{"formula": "P-62m Pd2Si(0001) on P63/mmc InGaO3(0001)", "xc": "r²SCAN+rVV10 with HSE06 band edges", "remark": "this method failed a lab check: a barrier's change between two metals on one substrate", "electron barrier [eV]": -0.01, "hole barrier [eV]": 3.31}
{"formula": "ZrOs/3C-SiC(001) interface", "xc": "r²SCAN with HSE06 band edges", "remark": "this method failed its lab check", "electron barrier [eV]": 0.31, "hole barrier [eV]": 1.91}
{"formula": "YSe/AlN(000-1) interface", "xc": "r²SCAN with HSE06 band edges", "remark": "this method failed its lab check", "electron barrier [eV]": 2.00, "hole barrier [eV]": 3.61}
{"formula": "P-6m2 MoC(11-20) on I-42m Ag2ZnSnS4(103)", "xc": "r²SCAN+rVV10 with HSE06 band edges", "remark": "this method failed a lab check: a barrier's change between two metals on one substrate", "electron barrier [eV]": 0.87, "hole barrier [eV]": 0.45}